DFT results

A C_B-Mg_B pair in hexagonal boron nitride (in the +1 charge state with spin 1/2, roughly C1 point symmetry, at the measured lattice) was studied in PBEsol on HSE06 geometries, where its net spin on all the B atoms equals 0.05 electrons, its net spin on all the C atoms equals 0.00 electrons, its net spin on all the Mg atoms equals 0.01 electrons and its net spin on all the N atoms equals 0.94 electrons.
A B_Si-Se_Si pair in diamond cubic silicon in Fd3̄m, cubic (net charge 0, electron spin 1/2, roughly Cs local symmetry) was studied in DD-PBE0 on HSE06 geometries (remark: probably depends on the cell's size), where its net spin on all the B atoms equals 0.09 electrons, its net spin on all the Se atoms equals 0.03 electrons and its net spin on all the Si atoms equals 0.89 electrons.